* cyclo[C(CH2CH3)(SiI3)CHCHCHCH] adsorbed on Si-terminated IrSi(011) (axes b < a < c): rev-vdW-DF2 ΔZPE_ads -0.01 eV, q$_{Bader}$(ads) -1.13 e, work function shift on adsorption at 1 adsorbate per 1.57 nm² -0.11 eV, harmonic ν$_{max}$ of the adsorbate 3057 cm^-1
* HMe-amd adsorbed on Rh(111), HMe-amd: N,N'-dimethylacetamidine: rev-vdW-DF2 ΔZPE_ads 0.05 eV, q$_{Bader}$(ads) -0.18 e, work function shift on adsorption at 1 adsorbate per 1.01 nm² -1.41 eV, harmonic ν$_{max}$ of the adsorbate 3293 cm^-1
* SiH$_{3}$OC(CH$_{3}$)(CHC(CH$_{3}$)(O)) on the (111) surface of iridium: rev-vdW-DF2 (remark: a lower, chelated state may have been missed) ΔZPE_ads -0.02 eV, q$_{Bader}$(ads) -0.16 e, work function shift on adsorption at 1 adsorbate per 1.03 nm² -1.73 eV, harmonic ν$_{max}$ of the adsorbate 3058 cm^-1
* Hdmap adsorbed on Ni/Si-terminated NiSi(010) (axes b < a < c), Hdmap: 1-dimethylamino-2-propanol: rev-vdW-DF2 ΔZPE_ads 0.01 eV, q$_{Bader}$(ads) -0.13 e, work function shift on adsorption at 1 adsorbate per 1.16 nm² -1.54 eV, harmonic ν$_{max}$ of the adsorbate 3029 cm^-1
* cyclopentadiene adsorbed on Ru(10$\bar{1}$5): rev-vdW-DF2 ΔZPE_ads 0.02 eV, q$_{Bader}$(ads) -0.26 e, work function shift on adsorption at 1 adsorbate per 1.35 nm² -0.41 eV, harmonic ν$_{max}$ of the adsorbate 3095 cm^-1
* MoF$_{6}$ adsorbate on Mo(111): rev-vdW-DF2 ΔZPE_ads -0.06 eV, q$_{Bader}$(ads) -1.39 e, work function shift on adsorption at 1 adsorbate per 1.2 nm² 1.30 eV, harmonic ν$_{max}$ of the adsorbate 652 cm^-1
* AlH2(iPr-amd) adsorbed on Al/Ni-terminated NiAl(110), iPr-amd: N,N'-diisopropylacetamidinate: rev-vdW-DF2 ΔZPE_ads 0.01 eV, q$_{Bader}$(ads) 0.44 e, work function shift on adsorption at 1 adsorbate per 1.64 nm² -1.10 eV, harmonic ν$_{max}$ of the adsorbate 3091 cm^-1
* SiCl$_{2}$ adsorbed on the Co/Si-terminated CoSi$_{2}$(110) surface: rev-vdW-DF2 ΔZPE_ads 0.04 eV, q$_{Bader}$(ads) 0.01 e, work function shift on adsorption at 1 adsorbate per 1.21 nm² 0.21 eV, harmonic ν$_{max}$ of the adsorbate 524 cm^-1
* SiH$_{4}$ adsorbed on the (10$\bar{1}$2) facet of NbSi$_{2}$ with Si as the terminating layer: rev-vdW-DF2 (remark: some starts fell apart, so it may be short-lived) ΔZPE_ads 0.02 eV, q$_{Bader}$(ads) -0.48 e, work function shift on adsorption at 1 adsorbate per 1.53 nm² -0.11 eV, harmonic ν$_{max}$ of the adsorbate 2091 cm^-1
* SiH3Cl adsorbed on Si/Ti-terminated C54-TiSi2(131) (axes a < b < c): rev-vdW-DF2 (remark: some starts fell apart, so it may be short-lived) ΔZPE_ads -0.01 eV, q$_{Bader}$(ads) -0.79 e, work function shift on adsorption at 1 adsorbate per 1.11 nm² 0.30 eV, harmonic ν$_{max}$ of the adsorbate 2136 cm^-1
* CO adsorbed on the Al/Ir-terminated IrAl(110) surface: rev-vdW-DF2 ΔZPE_ads 0.08 eV, q$_{Bader}$(ads) -0.19 e, work function shift on adsorption at 1 adsorbate per 1.02 nm² 0.11 eV, harmonic ν$_{max}$ of the adsorbate 1995 cm^-1
* Co(iPr-amd)2 adsorbed on Al/Co-terminated CoAl(110), iPr-amd: N,N'-diisopropylacetamidinate: rev-vdW-DF2 (remark: the program warned about an electronic state) ΔZPE_ads -0.06 eV, q$_{Bader}$(ads) -0.87 e, work function shift on adsorption at 1 adsorbate per 1.6 nm² -1.34 eV, harmonic ν$_{max}$ of the adsorbate 3023 cm^-1
* AlH$_{2}$Cl adsorbed on the (110) facet of Al$_{3}$Ti with Al as the terminating layer: rev-vdW-DF2 ΔZPE_ads 0.06 eV, q$_{Bader}$(ads) -1.22 e, work function shift on adsorption at 1 adsorbate per 1.4 nm² 0.45 eV, harmonic ν$_{max}$ of the adsorbate 1339 cm^-1
* N2 adsorbed on Mo/Si-terminated tetragonal MoSi2(110): rev-vdW-DF2 ΔZPE_ads 0.06 eV, q$_{Bader}$(ads) -0.31 e, work function shift on adsorption at 1 adsorbate per 1.25 nm² 0.20 eV, harmonic ν$_{max}$ of the adsorbate 2108 cm^-1
* C$_{2}$H$_{6}$ adsorbed on the (111) facet of NiSi$_{2}$ with Si as the terminating layer: rev-vdW-DF2 ΔZPE_ads 0.01 eV, q$_{Bader}$(ads) -0.03 e, work function shift on adsorption at 1 adsorbate per 1.15 nm² -0.06 eV, harmonic ν$_{max}$ of the adsorbate 3009 cm^-1
* WOCl adsorbate on W(110): rev-vdW-DF2 ΔZPE_ads 0.04 eV, q$_{Bader}$(ads) -0.88 e, work function shift on adsorption at 1 adsorbate per 1.14 nm² -0.14 eV, harmonic ν$_{max}$ of the adsorbate 664 cm^-1
* MoOBr4 adsorbed on Mo/N-terminated β-Mo2N(001): rev-vdW-DF2 ΔZPE_ads 0.02 eV, q$_{Bader}$(ads) -1.38 e, work function shift on adsorption at 1 adsorbate per 1.08 nm² 1.29 eV, harmonic ν$_{max}$ of the adsorbate 663 cm^-1
* NH$_{3}$ adsorbed on the Hf/N-terminated HfN(100) surface: rev-vdW-DF2 (remark: the program warned about an electronic state) ΔZPE_ads 0.08 eV, q$_{Bader}$(ads) -0.03 e, work function shift on adsorption at 1 adsorbate per 1.03 nm² -0.31 eV, harmonic ν$_{max}$ of the adsorbate 3399 cm^-1
* CH3NHCHCH2 adsorbed on Ni(111): rev-vdW-DF2 ΔZPE_ads 0.04 eV, q$_{Bader}$(ads) -0.02 e, work function shift on adsorption at 1 adsorbate per 0.85 nm² -1.41 eV, harmonic ν$_{max}$ of the adsorbate 3315 cm^-1
* SiI$_{2}$ on tetragonal WSi$_{2}$(112) with Si termination: rev-vdW-DF2 (remark: a pose with a barely broken bond is lower; some starts fell apart, so it may be short-lived) ΔZPE_ads 0.04 eV, q$_{Bader}$(ads) -0.11 e, work function shift on adsorption at 1 adsorbate per 1.24 nm² 0.21 eV, harmonic ν$_{max}$ of the adsorbate 399 cm^-1
* AlH3(N(CH3)3) adsorbed on Al-terminated θ-CuAl2(001): rev-vdW-DF2 ΔZPE_ads 0.05 eV, q$_{Bader}$(ads) -0.74 e, work function shift on adsorption at 1 adsorbate per 1.46 nm² -1.08 eV, harmonic ν$_{max}$ of the adsorbate 3044 cm^-1
* adsorbed Al(CH$_{3}$CH(CH$_{2}$)CH$_{3}$)2Cl on the Al–Rh-terminated (110) surface of RhAl: rev-vdW-DF2 (remark: an adsorbate has partly split) ΔZPE_ads -0.09 eV, q$_{Bader}$(ads) -0.07 e, work function shift on adsorption at 1 adsorbate per 1.77 nm² -0.31 eV, harmonic ν$_{max}$ of the adsorbate 3006 cm^-1
* HCl adsorbed on Si-terminated ZrSi2(021) (axes c < a < b): rev-vdW-DF2 (remark: some starts fell apart, so it may be short-lived) ΔZPE_ads 0.04 eV, q$_{Bader}$(ads) -0.06 e, work function shift on adsorption at 1 adsorbate per 0.92 nm² -0.45 eV, harmonic ν$_{max}$ of the adsorbate 2582 cm^-1
* PF$_{3}$* on mixed Ru/Si-terminated RuSi(110) (CsCl structure): rev-vdW-DF2 ΔZPE_ads 0.05 eV, q$_{Bader}$(ads) -0.03 e, work function shift on adsorption at 1 adsorbate per 0.97 nm² 0.11 eV, harmonic ν$_{max}$ of the adsorbate 821 cm^-1
* CO$_{2}$ adsorbate on Cu(111): rev-vdW-DF2 ΔZPE_ads 0.01 eV, q$_{Bader}$(ads) -0.05 e, work function shift on adsorption at 1 adsorbate per 0.9 nm² -0.06 eV, harmonic ν$_{max}$ of the adsorbate 2328 cm^-1
* MoF$_{6}$ adsorbed on the (110) facet of Mo$_{5}$Si$_{3}$ with Si as the terminating layer: rev-vdW-DF2 ΔZPE_ads -0.03 eV, q$_{Bader}$(ads) -1.64 e, work function shift on adsorption at 1 adsorbate per 1.01 nm² 0.87 eV, harmonic ν$_{max}$ of the adsorbate 680 cm^-1
* Ru(Me-amd)2(CO)2 adsorbed on Al-terminated RuAl(100), Me-amd: N,N'-dimethylacetamidinate: rev-vdW-DF2 ΔZPE_ads -0.02 eV, q$_{Bader}$(ads) -2.20 e, work function shift on adsorption at 1 adsorbate per 1.61 nm² -0.57 eV, harmonic ν$_{max}$ of the adsorbate 3057 cm^-1
* SiH$_{3}$I adsorbed at the (011) face of PtSi with Si termination (axis convention b < a < c): rev-vdW-DF2 ΔZPE_ads 0.01 eV, q$_{Bader}$(ads) 0.13 e, work function shift on adsorption at 1 adsorbate per 1.58 nm² -0.49 eV, harmonic ν$_{max}$ of the adsorbate 2212 cm^-1
* Si-terminated TiSi(210) (lattice constants b < c < a) with adsorbed CH$_{4}$: rev-vdW-DF2 ΔZPE_ads 0.03 eV, q$_{Bader}$(ads) -0.04 e, work function shift on adsorption at 1 adsorbate per 0.97 nm² -0.35 eV, harmonic ν$_{max}$ of the adsorbate 3074 cm^-1